According to HSE06 at r2SCAN's lattice, the (Ba_Hf–N_O) defect complex in monoclinic hafnium(IV) oxide (charge +2, at a 3-fold site of O, C1 symmetry, local vibrational mode: the highest of 2, mainly a stretch of O-N) (remark: its lab check passed, but had no case like this) has a harmonic wavenumber of 1197 cm-1.
At the DFT-r2SCAN level, the (C_N–V_N) defect complex in β-trisilicon tetranitride (charge 0, Cs symmetry, local vibrational mode: the only one, mainly a stretch of Si-C) shows a harmonic wavenumber of 1217 cm-1, a harmonic wavenumber (¹³C in place of ¹²C at the defect's C) of 1182 cm-1 and a harmonic wavenumber (³⁰Si in place of ²⁸Si at a Si 1.68 Å from the defect's C) of 1210 cm-1.
At the r2SCAN+rVV10 level, the band of the scissor of NH2 bonded to Al (2 modes per cell) at the reacting site after the step N-H* + Hf(NMe2)4 → N-Hf(NMe2)3* + HNMe2 on AlN(10-10) surface with each top-layer Al capped by one NH2 and each top-layer N by one H (cell covering 0.9 square nanometres) (remark: noisy force constants; the product may have lower forms) shows a harmonic wavenumber (intensity-weighted mean) of 1566 cm-1 and a harmonic wavenumber with D in place of H of 1156 cm-1.
According to DFT-PBEsol, the band of the scissor of PH2 bonded to Si (one mode per cell) at the reacting site after the step PH3(g) → PH2* + H* (at the two atoms of one dimer (bare Si and bare Si)) on Si(001)-2×1 surface without adsorbates (cell covering 2.4 square nanometres) (remark: the product may have lower forms) has a harmonic wavenumber of 1023 cm-1.
At the r2SCAN+rVV10 level, a loss peak (mostly the symmetric C-H stretch of CH3 bonded to C) in the infrared difference spectrum (after less before, reacting groups only, field normal to the surface, 20 cm-1 line width) of the step O-H* + O-Hf(NEtMe)3* → (O)2Hf(NEtMe)2* + HNEtMe (earlier: Hf(NEtMe)4 binds at O-H and loses NEtMe as HNEtMe) on amorphous SiO2 with a surface OH density of 4.1 nm⁻² (cell covering 1.5 square nanometres) (remark: such values missed their lab check in r2SCAN+rVV10; one small patch, and a learned potential made the glass; the product may have lower forms) shows a harmonic wavenumber of 3014 cm-1.
According to DFT-r2SCAN, H_i in monoclinic indium gallium zinc oxide (space group No. 10) (Ga and Zn ordered in rows, charge +1, C1 but nearly Cs symmetry, local vibrational mode: the 2nd highest of 3, a bend or wag of H across its bond to O) has a harmonic wavenumber of 867 cm-1 and a harmonic wavenumber (¹⁸O in place of ¹⁶O at an O 0.97 Å from the defect's H) of 865 cm-1.
According to DFT-r2SCAN, Si on Ga's site next to interstitial H in beta-Ga2O3 (space group C2/m) (charge 0, at a 4-fold site of Ga, C1 symmetry, local vibrational mode: the highest of 5, mainly a stretch of Si-H) (remark: rough, as the stretch pulls hard on its neighbours) has a harmonic wavenumber of 1924 cm-1 and a harmonic wavenumber (D in place of the defect's H) of 1380 cm-1.
According to r2SCAN+rVV10, the band of the bend of GeH bonded to three Ge (2 modes per cell) at the reacting site before the step Ge-H* + SiMe3(NMe2) → Ge-SiMe3* + HNMe2 on Ge(100)-(2×1), with one H on each dimer atom (1.3 nm² cell) has a harmonic wavenumber (intensity-weighted mean) of 555 cm-1 and a harmonic wavenumber with D in place of H of 396 cm-1.
According to RPBE at r2SCAN's lattice, the (Al_In–H_i) defect complex in bixbyite diindium trioxide (space group No. 206) (charge +1, C1 symmetry, local vibrational mode: the 2nd highest of 4, a bend or wag of H across its bond to O) has a harmonic wavenumber of 967 cm-1.
At the r2SCAN+rVV10 level, the band of the bend of OH bonded to two Sr and Ti (the higher in wavenumber of 2 such; 4 modes per cell) on hydroxylated tetragonal SrTiO3(001), SrO-ended, with 3.3 OH that bridge two Sr and 3.3 lattice OH per nm² (cell covering 1.2 square nanometres) (remark: such values missed their lab check in r2SCAN+rVV10; the real surface's full reconstruction is left out) shows a harmonic wavenumber (intensity-weighted mean) of 1185 cm-1 and a harmonic wavenumber with D in place of H of 854 cm-1.
According to rev-vdW-DF2, the band of the O-H stretch of OH bonded to two Al (the highest in wavenumber of 3 such; one mode per cell) on amorphous Al2O3 with a surface OH density of 7.2 nm⁻² (cell covering 1.1 square nanometres) (remark: such values missed their lab check in r2SCAN+rVV10; one small patch, and a learned potential made the glass) has a harmonic wavenumber of 3741 cm-1.
At the PBEsol at r2SCAN's lattice level, the (V_Si–H_i) defect complex in 4H-carborundum (space group No. 186) (4H polytype, charge -1, C3v symmetry, local vibrational mode: the 3rd highest of 3, mostly of atoms other than the defect's H, in a phonon gap) (remark: its lab check passed, but had no case like this; the ground state's spin is unsure) shows a harmonic wavenumber of 644 cm-1.
According to r2SCAN+rVV10, the band of the O-H stretch of hydrogen-bonded OH2 bonded to Ga (the 4th highest in wavenumber of 5 such; 2 modes per cell) on GaN(0001) with a full mixed monolayer on the first-layer Ga atoms (75% OH, 25% H2O) (cell covering 1.0 square nanometres) (remark: the slab has an unscreened polarization field) has a harmonic wavenumber (intensity-weighted mean) of 2795 cm-1 and a harmonic wavenumber with D in place of H of 2043 cm-1.
At the DFT-r2SCAN level, the (H_i–H_i) defect complex in 2H-tungsten(IV) sulfide (space group No. 194) (2H polytype, at the measured lattice, charge 0, C2h symmetry, local vibrational mode: the 5th highest of 5, a hindered rotation of H2, far from harmonic) (remark: may lie within the host's longitudinal optical band) shows a harmonic wavenumber of 459 cm-1.
At the r2SCAN+rVV10 level, the band of the in-plane vibration of H bonded to three W (mixed with the up-and-down vibration of H bonded to three W; the higher in wavenumber of 2 such; 2 modes per cell) at the reacting site after the step H2 → H* + H* (H2 dissociates at a bond to H) on pristine W(110) (cell covering 1.1 square nanometres) (remark: such values missed their lab check in r2SCAN+rVV10; the product may have lower forms) shows a harmonic wavenumber (intensity-weighted mean) of 840 cm-1 and a harmonic wavenumber with D in place of H of 594 cm-1.
According to ωB97X-D3(BJ), gaseous AsH3⁺ (doublet, cation of: arsine) has a harmonic wavenumber (mode 1 of 6 in ascending order) of 722 cm-1, a harmonic wavenumber (mode 2 of 6 in ascending order) of 943 cm-1, a harmonic wavenumber (mode 3 of 6 in ascending order) of 943 cm-1, a harmonic wavenumber (mode 4 of 6 in ascending order) of 2340 cm-1, a harmonic wavenumber (mode 5 of 6 in ascending order) of 2397 cm-1 and a harmonic wavenumber (mode 6 of 6 in ascending order) of 2397 cm-1.
At the ωB97X-D3(BJ) level, gaseous BaH2⁻ (doublet, anion of: barium dihydride) shows a harmonic wavenumber (mode 1 of 3 in ascending order) of 366 cm-1, a harmonic wavenumber (mode 2 of 3 in ascending order) of 917 cm-1 and a harmonic wavenumber (mode 3 of 3 in ascending order) of 975 cm-1.